DFT results

Crystal & Space group & Theory & Result \\
\hline
SrMgZn2Ga2 & P-3m1, trigonal & r²SCAN & average Sr Bader charge 1.34 e; average Mg Bader charge 1.58 e; average Zn Bader charge -0.61 e; average Ga Bader charge -0.85 e \\
NaAcOCl2 & P4/nmm & r²SCAN & average Na Bader charge 0.89 e; average Ac Bader charge 2.26 e; average O Bader charge -1.43 e; average Cl Bader charge -0.85 e \\
VCu2 & P6/mmm & r²SCAN & average V Bader charge 0.88 e; average Cu Bader charge -0.44 e \\
Mg2Rh4Si3 & Cmce & r²SCAN & average Mg Bader charge 1.63 e; average Rh Bader charge -1.33 e; average Si Bader charge 0.69 e \\
Ca3Cr3(AsO4)4 & P21/c & r2SCAN+U & average Ca Bader charge 1.67 e; average Cr Bader charge 1.50 e; average As Bader charge 2.81 e; average O Bader charge -1.30 e \\
BaAu4Ga4 & P42/nmc, tetragonal & r²SCAN & average Ba Bader charge 1.38 e; average Au Bader charge -0.85 e; average Ga Bader charge 0.50 e \\
Sr3AlGe2 & Pnma, orthorhombic & r²SCAN & average Sr Bader charge 1.30 e; average Al Bader charge 0.57 e; average Ge Bader charge -2.23 e \\
BeAsH & Pmc21, orthorhombic & r²SCAN & average Be Bader charge 1.61 e; average As Bader charge -0.75 e; average H Bader charge -0.86 e \\
BaTm2CuO5 & Pnma & r2SCAN+U & average Ba Bader charge 1.54 e; average Tm Bader charge 2.16 e; average Cu Bader charge 1.07 e; average O Bader charge -1.39 e \\
LiTl3Te2Se6 & C2/m & r2SCAN+rVV10 & average Li Bader charge 0.90 e; average Tl Bader charge 0.54 e; average Te Bader charge 0.88 e; average Se Bader charge -0.71 e \\
Pd6AuAl2 & Fmmm, orthorhombic & r²SCAN & average Pd Bader charge -0.56 e; average Au Bader charge -0.49 e; average Al Bader charge 1.94 e \\
BaLuCo4O7 & Cc & r2SCAN+U & average Ba Bader charge 1.60 e; average Lu Bader charge 2.22 e; average Co Bader charge 1.36 e; average O Bader charge -1.32 e \\
Au4In3Sn3 & P3m1, trigonal & r²SCAN & average Au Bader charge -0.90 e; average In Bader charge 0.63 e; average Sn Bader charge 0.57 e \\
Nb2Ru5GaSi2 & P4/mbm, tetragonal & r²SCAN & average Nb Bader charge 1.30 e; average Ru Bader charge -0.98 e; average Ga Bader charge 0.44 e; average Si Bader charge 0.93 e \\
AgMg(SeO3)2 & C2/m, monoclinic & r²SCAN & average Ag Bader charge 0.97 e; average Mg Bader charge 1.78 e; average Se Bader charge 2.03 e; average O Bader charge -1.14 e \\
Np(HPO3)2 & C2/m, monoclinic & r2SCAN+rVV10 & average Np Bader charge 2.75 e; average H Bader charge -0.57 e; average P Bader charge 3.68 e; average O Bader charge -1.50 e \\
Zr4Fe & I4/m, tetragonal & r²SCAN & average Zr Bader charge 0.40 e; average Fe Bader charge -1.61 e \\
NiMnTeS & R3m, rhombohedral & r2SCAN+rVV10 & average Ni Bader charge -0.09 e; average Mn Bader charge 1.11 e; average Te Bader charge -0.08 e; average S Bader charge -0.94 e \\
Ni2Rh2Zn & C2/m, monoclinic & r²SCAN & average Ni Bader charge 0.10 e; average Rh Bader charge -0.31 e; average Zn Bader charge 0.42 e \\
MoRh4Pt4 & I4/mmm, tetragonal & r²SCAN & average Mo Bader charge 1.27 e; average Rh Bader charge 0.04 e; average Pt Bader charge -0.36 e \\
K2LiSbI6 & R3 & r2SCAN+rVV10 & average K Bader charge 0.85 e; average Li Bader charge 0.91 e; average Sb Bader charge 1.09 e; average I Bader charge -0.62 e \\
Sr3Pd20Ge6 & Fm-3m, cubic & r²SCAN & average Sr Bader charge 1.38 e; average Pd Bader charge -0.33 e; average Ge Bader charge 0.41 e \\
KCeVS4 & P21/m, monoclinic & r2SCAN+rVV10 & average K Bader charge 0.84 e; average Ce Bader charge 1.90 e; average V Bader charge 1.53 e; average S Bader charge -1.07 e \\
Ba2Pd6CuP & R-3m, rhombohedral & r²SCAN & average Ba Bader charge 1.31 e; average Pd Bader charge -0.41 e; average Cu Bader charge -0.07 e; average P Bader charge -0.11 e \\